Calculated properties

Formula  Space group  Method  Remark  Net magnetic moment [μB per atom]
NiO  Fm-3m  HSEsol  in its own antiferromagnetic order  0.00
Fe2MnGa  Fm-3m  vdW-DF2  in its own antiferromagnetic order  0.00